Simulation summary

According to rev-vdW-DF2, SiH4 adsorbed on Rh(111) precovered with 1.3 hfac per nm² (1.57 nm² cell, hfac: hexafluoroacetylacetonate) (remark: this method missed its lab check on clean surfaces; an adsorbed state may be short-lived; only a state on top of the layer, and a chemisorbed one may have been missed; it may split as it lands) has an adsorbate binding energy (negative = attractive) of -0.15 eV.
At the r2SCAN+rVV10 level, the reaction Al(acnac)3* → Al vacancy + Al(acnac)3(g) (acnac = 4-iminopent-2-en-2-olate) at a top Al atom (originally bonded to 6 F) on alpha-AlF3 (01-12), 6-fold coordinated site (periodic surface cell, 1.92 nm² in area) (remark: not checked against measurements; a state may be metastable; crowded by its periodic images) shows an energy change on desorption of the etch product of 4.31 eV.
According to ωB97X-D3(BJ), gaseous PCl2(NiPr2)⁻ (doublet, anion of: dichloro(diisopropylamino)phosphine) has a minimum center–ligand bond length r(P–Cl) of 2.445 Å, a center-to-ligand d_max(P–Cl) of 2.462 Å, a R_P–N of 1.662 Å, an angle between two P–Cl bonds of 152 deg and an angle between the P–Cl and P–N bonds of 95 deg.
At the HSE06 level, Al on Zr's site next to Sr on Zr's site in monoclinic ZrO2 (P21/c) (in its lowest form at each charge) (remark: not checked against measurements) shows a defect relaxation volume in charge state -3 at EF = E_VBM of 8.7 Å^3, a relaxation volume in charge state -3 with the Fermi level at the conduction band minimum of 10.4 Å^3, a strain derivative of the defect formation energy, dE_f/dε, for biaxial tension in the (001) plane, q = -3, EF at the VBM of -204 meV/% and a formation energy strain slope, uniaxial tension ∥ [100], q = -3, EF − E_VBM = 0 of -166 meV/%.
At the harmonic transition-state theory on rev-vdW-DF2 level, the reaction Ni(acac)* + H* → Ni* + Hacac* on Al-terminated NiAl(100) (Hacac: acetylacetone (enol), acac: acetylacetonate) (remark: this method missed its lab check on barriers; the saddle is only one stage's, and another may be higher; DFT didn't follow the whole path; an earlier saddle may be higher) shows a log10 k_fwd (s⁻¹ per site, unit coverages) at 200 °C of -6.2, a log10 k_fwd (s⁻¹ per site, unit coverages) at 300 °C of -3.0, a log10 k_fwd (s⁻¹ per site, unit coverages) at 400 °C of -0.7 and a log10 kb (s⁻¹ per site, unit coverages) at 300 °C of 2.2.
According to LAK on r2SCAN geometries, an O atom (bonded to 3 In at 2.03 to 2.10 Å) in amorphous In-Ga-Zn-O (In:Ga:Zn = 10:1:1) (melt-quench model no. 7, without defects) (remark: such values missed their lab check; a learned potential made the glass; the sign means little, as η is near 1) has an electric quadrupole coupling constant C_Q of the O-17 nucleus of 3.72 MHz.
At the rev-vdW-DF2//r2SCAN+rVV10 level, the reaction Cl* + AlMe2* → AlMe2Cl (ligand's removal by a reducing agent's fragment; following AlMe2Cl → AlMe2* + Cl*; the grafted Al is bonded to three Cu of the surface) on bare Cu(111) (0.88 nm² cell) (remark: not checked against measurements) shows an energy of reaction to the separated products of 0.79 eV, a pre-desorption reaction energy (to adsorbed products) of -0.19 eV and a desorption energy E_des (gaseous product) of 0.97 eV.
At the HSE06 on r2SCAN+rVV10 geometries level, an isolated AlN(0001) slab of 6 cation planes built from the P6_3mc wurtzite phase (2×2 cell, with 1 × (Cl⁻ added on the positive face and H⁺ added on the negative face) per 33 Å² cell, faces named by its polarization as cut) (remark: not checked against measurements; the film left that phase as it relaxed, and what it became depends on the search) shows a slab energy in excess of the bulk crystal and free HCl at 0 K, divided by the total area of both surfaces of 1.527 J/m² and a total energy minus the energies of bulk wurtzite (B4, P63mc) and isolated HCl at 0 K of 264.7 meV per cation.
According to CCSD(T) with measured sublimation enthalpies, the reaction Ir(C2H4)2Cp(g) + 11/8 O2(g) → Ir(s) + 3/4 CpH(g) + 2 C2H4(g) + 5/4 CO2(g) + 1/4 H2O(g) has a ΔrH(298 K) of -5.76 eV.
According to ωB97M-V/C-PCM//B3LYP-D4, the aqueous oxidation of the Si-Si bond of SiH(OH)2-SiH3 (a cluster model of silicon) by H2O2 with HF (3 further explicit waters, etchant at 1 mol/L, its parts already together, multistep oxidation) (remark: this method missed its lab check) has a largest free energy barrier at 25 °C measured from the reactants or any preceding minimum of 93.6 kJ/mol and a log10 of the per-bond transition state theory rate in s⁻¹ at 25 °C with 1 M preformed etchant complex of -3.6.
According to r2SCAN ΔSCF, a Ga atom (with a share of the trapped electrons; neighbours O at 1.86, 1.94 and 1.94 Å; nearest metal Ga at 2.54 Å; 4.01 Å from the defect) at interstitial H (charge -1; as a hydroxyl; nearest metals Ga at 2.3 Å, Ga at 2.3 Å, Zn at 3.0 Å, Ga at 3.0 Å and Ga at 3.1 Å) in Ga-Zn-O in the amorphous phase (Ga:Zn at. ratio 5:1) (remark: not checked against measurements; a learned potential made the glass; the structure isn't a minimum in HSE06; metals trap two of the electrons; without the cell's charged background, about 0.2 eV higher per unit of positive charge) has a XPS chemical shift ΔEb of the Ga 2p level relative to its mean in the defect-free film of -0.29 eV.
According to r2SCAN+rVV10 with HSE06 band edges, a nitrogen dopant on a sulfur site (N_S) in B1 PbS (using elemental reference phases for the atomic chemical potentials) (remark: not checked against measurements) has a defect formation energy with EF halfway between the VBM and CBM of 3.22 eV and a most stable charge state with the Fermi level at midgap of -1 e.